Task: estimate the phonons alone in PBEsol, at 300 K, with spin-orbit coupling result for AgSn2Se3 (Immm).
Answer: phonon-limited resistivity at 300 K, with spin-orbit coupling 44.28 μΩ cm and mean free path of electrons at 300 K, with spin-orbit coupling 4.8 nm

Task: estimate the phonons alone in PBEsol, at 300 K, with spin-orbit coupling result for Nb₃Se₂ (I4/mmm, tetragonal).
Answer: phonon-limited resistivity at 300 K, with spin-orbit coupling 24.75 μΩ cm and mean free path of electrons at 300 K, with spin-orbit coupling 7.9 nm

Q: What does phonons alone in PBEsol, at 300 K, with spin-orbit coupling give for HfSc₂N₃ (P3̄m1, trigonal)?
A: The phonon-limited resistivity at 300 K, with spin-orbit coupling is 12.58 μΩ cm and the mean free path of electrons at 300 K, with spin-orbit coupling is 12.2 nm.